DFT results

Q: What does DFT (PBEsol) give for trigonal Sr₂MgSe₃ (strontium magnesium selenide) in P-3m1?
A: The stiffness matrix element C13 is 34.33 GPa, the stiffness matrix element C33 is 86.04 GPa, the stiffness matrix element C44 is 35.45 GPa, the VRH Poisson's ratio is 0.264, the aggregate compressional wave velocity V_P is 4.402 km s⁻¹ and the v_t (polycrystal) is 2.494 km s⁻¹.

Q: What does DFT (PBEsol) give for Cd5CrNi2O8 in P4/mmm?
A: The stiffness matrix element C13 is 111.5 GPa, the stiffness matrix element C33 is 146.9 GPa, the stiffness matrix element C44 is 31.32 GPa, the largest atomic spin magnetic moment is 2.577 μ_B, the VRH Poisson's ratio is 0.378 and the aggregate compressional wave velocity V_P is 5.132 km s⁻¹.

Q: What does DFT (PBEsol) give for tetragonal Br2 I2 Rb2 Sn1 in I4/mmm (on the lattice of Rb2GeBr2I2)?
A: The stiffness matrix element C13 is 9.28 GPa, the stiffness matrix element C33 is 37.62 GPa, the stiffness matrix element C44 is 0.79 GPa and the VRH Poisson's ratio is 0.383.

Task: estimate the DFT (r2SCAN) result for tetragonal AuAlS₂ (gold aluminum sulfide) in P4₂/m.
Answer: stiffness matrix element C13 8.72 GPa, stiffness matrix element C33 73.70 GPa, stiffness matrix element C44 7.00 GPa, VRH Poisson's ratio 0.236, aggregate compressional wave velocity V_P 2.246 km s⁻¹ and v_t (polycrystal) 1.321 km s⁻¹

Task: estimate the DFT (r2SCAN) result for hexagonal Rb₂AgCuTe₂ (rubidium silver copper telluride) in P-6m2 (on the lattice of K2AgCuTe2).
Answer: stiffness matrix element C13 22.06 GPa, stiffness matrix element C33 40.19 GPa, stiffness matrix element C44 20.24 GPa, VRH Poisson's ratio 0.270, aggregate compressional wave velocity V_P 3.487 km s⁻¹ and v_t (polycrystal) 1.959 km s⁻¹

Q: What does DFT (r2SCAN) give for tetragonal intermetallic CrPd₅Cu₂ in I4/mmm (on the lattice of CrNi5Cu2)?
A: The stiffness matrix element C13 is 466.7 GPa, the stiffness matrix element C33 is 601.4 GPa, the stiffness matrix element C44 is 224.2 GPa, the largest atomic spin magnetic moment is 2.678 μ_B, the VRH Poisson's ratio is 0.366 and the aggregate compressional wave velocity V_P is 7.391 km s⁻¹.

Task: estimate the DFT (PBEsol) result for rhombohedral As1 La1 Sb1 Y1 in R3m.
Answer: stiffness matrix element C13 52.39 GPa, stiffness matrix element C33 103.3 GPa, stiffness matrix element C44 57.58 GPa, VRH Poisson's ratio 0.262, aggregate compressional wave velocity V_P 4.394 km s⁻¹ and v_t (polycrystal) 2.494 km s⁻¹

Q: What does DFT (PBEsol) give for Ti4N2O5 in I4cm?
A: The stiffness matrix element C13 is 110.1 GPa, the stiffness matrix element C33 is 475.4 GPa, the stiffness matrix element C44 is 84.98 GPa, the VRH Poisson's ratio is 0.289, the aggregate compressional wave velocity V_P is 9.065 km s⁻¹ and the v_t (polycrystal) is 4.936 km s⁻¹.